Task: estimate the r2SCAN+rVV10 result for the reaction Si-H + NH3 → Si-NH2 + H2 of one molecule with one Si-H bond in amorphous hydrogenated silicon-rich nitride (SiN:H) with 13 atomic percent hydrogen (simulation cell Si52N56H16) (at one 1.48 Å bond picked for a low transition state, with the attacked Si bonded to 1 H and 3 N, and the leaving H to 1 Si, with the molecule beside it, before it reacts) (remark: the glass is a bond-switching model; other bonds change too).
Answer: Si–H distance for the scissile bond (attacked to departing atom) 1.48 Å, Si–N distance (attacked atom to the molecule's N) 3.15 Å, distance between the N of the molecule and the transferred H 1.02 Å and H(leaving)–H(transferred) distance 1.79 Å